Calculated properties

* YCuSi in P63/mmc, (11-20) surface, 4.1 Å film: DFT (r2SCAN) electron affinity 3.5 eV
* Na2UI6 in R-3, sheet, 2 layers: rVV10 electron affinity 5.1 eV
* trigonal Ba₂H₃I in P3̄m1, no. 164, (112̄0)-oriented surface, 6.7 Å thick layer: DFT (r2SCAN) electron affinity 0.9 eV
* NbMo₂Se₆, 2D form: BEEF-vdW electron affinity 5.6 eV
* monoclinic sodium cyanamide (Na₂CN₂) in C2/m, no. 12, (100)-oriented surface, 9.5 Å thick layer: sX-LDA electron affinity 1.9 eV
* PdF4 in Fdd2, (100) surface, 11.5 Å film: DFT (r2SCAN) electron affinity 8.8 eV
* monoclinic aluminium niobate (AlNbO₄) in C2/c, no. 15, (110)-oriented surface, 8.6 Å thick layer: DFT (LDA) electron affinity 4.3 eV
* tetragonal ordered In₀.₈Ga₀.₂As₀.₈Sb₀.₂ in I4̄m2, no. 119, (100)-oriented surface, 4.3 Å thick layer: DFT (r2SCAN) electron affinity 4.0 eV
* trigonal Li₆NCl₃ in P3̄m1, no. 164, (112̄0)-oriented surface, 3.6 Å thick layer: DFT (r2SCAN) electron affinity 1.7 eV
* lead dichloride (PbCl₂), (001)-oriented film, thickness ~9 Å, F replacing the outermost Cl atoms: rev-vdW-DF2 electron affinity 2.8 eV
* tetragonal Li₄OBr₂ in I4/mmm, no. 139, (100)-oriented surface, 7.8 Å thick layer: rMS-RPBEl electron affinity 1.2 eV
* trigonal Cd₃S₂Te in P3m1, no. 156, (112̄0)-oriented surface, 8.5 Å thick layer: hybrid DFT (HSE06) electron affinity 3.9 eV